MgZnSiO4 (Imma)
functional: r2SCAN
average volume per atom: 9.8 A^3/atom

α-PtO2 (P-3m1)
functional: optB86b-vdW
average volume per atom: 11.7 A^3/atom

ScMnP (Pnma)
functional: r2SCAN
average volume per atom: 15.3 A^3/atom

Ac3BiSc2S6 (Cmc21)
functional: r2SCAN+rVV10
average volume per atom: 26.6 A^3/atom